CSbTi₂ (R-3m, #166), (11-20) surface plane, 4.8 Å slab
functional: r²SCAN+rVV10
surface energy per unit area: 2.04 J/m²

AuCa₆Pt₅ (Immm, #71), (001) surface plane, 22.0 Å slab
functional: HISS
remark: doubtful: it includes the strain energy of another functional's geometry
surface energy per unit area: 0.78 J/m²

ZrTi4Ir (C2/m), (010) surface, 6.7 Å film
functional: HSE06
remark: doubtful: it includes the strain energy of another functional's geometry
surface energy per unit area: 2.08 J/m²

Fe₄MnNi₅ (P4/m, #83), (101) surface plane, 8.9 Å slab
functional: BLYP
remark: doubtful: it includes the strain energy of another functional's geometry
surface energy per unit area: 2.11 J/m²